Calculated properties

Mn3Nb2Sc in P4/mmm, at a pressure of 8 GPa
functional: PBEsol
calculated E_gap: 0.00 eV

anti-ReO3 copper(I) nitride, +2.25% (001) biaxial strain, out-of-plane dimension fixed
functional: PBEsol
calculated E_gap: 0.15 eV
lab value: unstrained Cu3N (anti-ReO3, Pm-3m): optical gap = 1.92 eV (UV-vis absorption)